DFT results

compound; space group; case; functional; remark; result
Ru impurity in a Σ5(001) twist boundary of FCC Cu; -; taking the place of copper atoms, 3.13 solute atoms per square nanometre; PBEsol; the functionals differ on the solute's moment; magnetic moment of the Ru solute 0.00 μ_B
trisilylamine adsorbed on Si(111), with one H on each top Si atom; -; intact molecule, surface coverage 0.87 nm^-2; r²SCAN+rVV10; not checked against measurements; binding energy to the surface (negative if bound) -0.32 eV
polar Pca2₁ phase of HfO2 with 3.12 cat.% Sc and 3.12 cat.% Ta; -; no applied stress, Hf30ScTaO64 quasirandom supercell (one configuration), homogeneous reversal via polar-spacer layer interchange; PBEsol; "the same calculation in r2SCAN+rVV10 missed its lab check; real films switch at far lower fields"; "Ec (intrinsic, max. path slope, forward) 15.8 MV/cm; Ec (intrinsic, max. path slope, backward) 15.7 MV/cm"
gas-phase reaction TeMe(OMe) → TeMe + OMe; -; -; a collision-limit estimate on CCSD(T)//PBE0-D3(BJ); "not checked against measurements; spin-orbit coupling is treated only roughly"; "common logarithm of an upper bound on the high-pressure-limit rate constant in s⁻¹ at 200 °C -5.9; common logarithm of an upper bound on the high-pressure-limit rate constant in s⁻¹ at 300 °C -1.8; common logarithm of an upper bound on the high-pressure-limit rate constant in s⁻¹ at 400 °C 1.1"
gas-phase dissociative ionization e⁻ + HfCp(OH) → HfCp⁺ + OH + 2 e⁻; -; -; ωB97M-V//ωB97X-D3(BJ); "not checked against measurements; spin-contaminated; a ground state's spin is unsure"; thermodynamic threshold energy at 0 K 11.72 eV
4H-SiC; P63mc; interstitial B, in the lowest form on its migration path; r2SCAN; not checked against measurements; "lowest diagonal component of the elastic dipole tensor in its principal axes, for charge state +1 and a Fermi level at the valence band edge (positive if it swells the crystal) 1.1 eV; intermediate principal component of the defect elastic dipole in charge state +1, Fermi energy at the valence-band maximum, positive for a defect that expands the host 1.1 eV; highest principal component of the elastic dipole tensor, P_max (charge state +1, Fermi level at the valence band maximum, positive for expansion of the host) 9.6 eV"
gaseous NbO(NEtMe)3; -; -; PBE0-D3(BJ); -; "molecular dipole moment 3.37 D; HOMO eigenvalue -5.75 eV; theoretical frontier orbital energy gap 5.44 eV; ZPE 876.4 kJ/mol; standard molar entropy S°_m(298 K) 609 J/(mol K); harmonic wavenumber of the most intense infrared absorption 2986 cm-1"
amorphous WO3 with an OH density of 4.1 nm⁻², as a model of native W oxide; -; "reaction O-H* + HfCl4 → O-HfCl3* + HCl at a full inhibitor layer of bis(dimethylamino)dimethylsilane (bound by SiMe2(NMe2)2 + 2 H* → SiC4H13N* + C2H7N; 2.0 per nm²), less one molecule per cell,, A = 1.46 nm², P = 10 Pa"; transition-state theory on HSE06-D3(BJ)//r²SCAN+rVV10; "not checked against measurements; one patch of a glass that a learned potential made; with estimated vibrations"; "Arrhenius-form activation energy for release of the gaseous product from the surface at 250 °C 0.41 eV; log10 k_des (k_des in s⁻¹) for the gaseous product at 250 °C 12.0"
3-atom rhodium cluster adsorbed on θ-TaN(0001) whose next N sites are all filled by NH; -; unreacted on the surface; r²SCAN+rVV10; "this method missed its lab check; rests on an intact structure that is metastable against reacting with the surface; the program warned about an electronic state; the slab's magnetism may be an artefact; an idealized termination"; energy of the heaped or upright form less the flat-lying form -0.84 eV
C2H4* → 2 CH2* on Al/Ni-terminated NiAl(110); -; -; harmonic transition-state theory on rev-vdW-DF2; this method missed its lab check on barriers; "log10 of the forward rate coefficient in s⁻¹ at 200 °C -0.4; log10 of the forward rate coefficient in s⁻¹ at 300 °C 1.8; log10 of the forward rate coefficient in s⁻¹ at 400 °C 3.4; log10(k_rev/s⁻¹) at 300 °C, per site at unit coverages 10.1; log10 of the reactive uptake coefficient per gas-surface collision at T = 300 °C -10.3"
strontium-doped ZrO2, monoclinic P21/c polymorph, 3.12% cation-site substitution, 1.56% of O sites vacant as compensation; -; +1% biaxial strain relative to the polar phase's (001) plane, lowest-energy orientation for this phase, one Zr31SrO63 SQS cell; LDA; not checked against measurements; energy difference from the polar Pca2_1 film, E − E_film(Pca2_1) -29.0 meV per formula unit
baddeleyite-type hafnium oxide; -; lithium-on-hafnium substitution (LiHf), charge -2, spin 1/2, about C1 symmetry, nucleus: O with 3 Hf at 2.03 to 2.16 Å, 2.8 Å from the atom with the most spin; DD-PBE0 on HSE06 geometries; this charge is never the stable one; "isotropic ¹⁷O HFCC -6.66 MHz; anisotropic part b of the ¹⁷O hyperfine interaction (A∥ = a_iso + 2b) -6.83 MHz; ¹⁷O CQ -0.99 MHz; Voronoi spin population of the atom 0.038 electrons"
Li-Si co-doped wurtzite AlN with 8.33% Li and 16.7% Si on the cation sites; -; zero stress, one Al36Si8Li4N48 special quasirandom structure (SQS); r²SCAN+rVV10; not checked against measurements; "lattice parameter a 3.082 Å; lattice parameter c 4.947 Å"
layered hexagonal (held flat) AlN with Sc on 25% of the cation sites; -; clamped to the wurtzite phase's (0001) plane at +2% biaxial strain, one quasi-random Al36Sc12N48 cell; HSE06 on r²SCAN+rVV10 geometries; not checked against measurements; energy relative to the wurtzite film 154.8 meV per formula unit
the reaction cyclo[CH2CH2CH2CH2CH2]* → cyclo[CH2CH2CH2CH2CH]* + H* on Mo(110); -; -; RPBE//rev-vdW-DF2; -; transition-state energy relative to the gas-phase reactant 1.24 eV
gaseous Ir(iPr-amd)⁺; -; doublet, cation of: (N,N'-diisopropylacetamidinato)iridium; ωB97X-D3(BJ); -; "Ir–N distance (center to ligand) 1.918 Å; N–Ir–N interatomic angle 66 deg"
Mo(NH3)(CO)2* dissociation to Mo(NH3)(CO)* + CO* on β-Mo2N(001) (Mo/N termination); -; -; harmonic transition-state theory on r²SCAN+rVV10//rev-vdW-DF2; "the same calculation in rev-vdW-DF2 missed its lab check on barriers; no saddle, as the path falls straight to the products"; log10(k_rev/s⁻¹) at 300 °C, per site at unit coverages 11.8
N on O's site in amorphous InGaZnO4 (cooled at 3 K/ps); -; at an O site originally bonded to Zn at 1.98 Å, In at 2.15 Å, In at 2.17 Å, In at 2.19 Å; HSE06; "a learned potential made the glass; not checked against measurements, and a related check on crystals missed; one site in one model"; transition level ε(−1/+1) measured from the VBM 1.67 eV
adsorbate-free Cu2O(111); -; ordered monolayer of the phosphonic acid C11H25O3P (R-PO(OH)2 → RPO3H* + H*, R = undecyl, H* on a surface anion), surface density 4.84 molecules per nm², 3 in each cell; BEEF-vdW on rev-vdW-DF2 geometries; "not checked against measurements; a non-stoichiometric surface may be more stable; not every molecule is bonded to the surface; protons moved, so the layer isn't quite the equation's product; includes a rearrangement of the surface"; monolayer formation energy per molecule from the uncoated substrate and the vapor (negative values favorable) -2.18 eV
CH2NH/CoSi2(110) with mixed Co/Si termination; -; -; RPBE//rev-vdW-DF2; the same calculation in rev-vdW-DF2 missed its lab check; "ΔE_ads (negative for stable adsorption) -1.32 eV; ΔE_form with CH4, NH3 and H2 gases as the energy reference 1.14 eV"
α-cristobalite SiO2(101) with 4.9 single silanols per nm²; -; "reaction O-SiMe3* + GaMe3 → O-GaMe2* + SiMe4 (inhibitor's displacement; following O-H* + SiMe3(NMe2) → O-SiMe3* + HNMe2; the grafted Si is bonded to one O of the surface), 1.63 nm² cell"; r²SCAN+rVV10; not checked against measurements; "barrier height referenced to the adsorbed state 2.56 eV; ΔETS with reactants at infinite separation as reference 1.70 eV; reverse barrier height with respect to the products in their adsorbed state 2.15 eV; maximum uphill energy along the full pathway through desorption, from any state to any later one 2.56 eV"
amorphous In-Ga-Zn oxide (In:Ga:Zn = 1:3:2); -; "O atom (bonded to 2 Ga and 1 Zn; 2.68 Å from the defect) at an O vacancy holding one H (charge +1; as H on metal; the missing O was bonded to 1 In, 1 Ga and 2 Zn; nearest metals Ga at 1.7 Å, Zn at 2.1 Å, Zn at 2.3 Å, In at 2.8 Å and Ga at 3.5 Å)"; HSE06 on r²SCAN geometries; "such values missed their lab check; a learned potential made the glass"; ¹⁷O quadrupolar coupling constant C_Q 5.20 MHz
amorphous InZnO_x (In/Zn = 1/3); -; O atom (bonded to 2 In and 2 Zn at 2.01 to 2.32 Å), pristine, quenched model 1; r2SCAN; "such values missed their lab check; a learned potential made the glass"; "¹⁷O quadrupolar coupling constant C_Q 3.31 MHz; EFG tensor asymmetry 0.33"
gaseous SnMe3(CH2Ph); -; name: (benzyl)trimethyltin; binary-encounter-Bethe (BEB) theory on Hartree-Fock orbitals with an ωB97M-V threshold; not checked against measurements; "total electron ionization cross section at 70 eV 28.0 Å²; total electron ionization cross section at 100 eV 26.9 Å²; total electron ionization cross section at 200 eV 21.0 Å²; total electron ionization cross section at 500 eV 12.1 Å²; total electron ionization cross section at 1000 eV 7.31 Å²"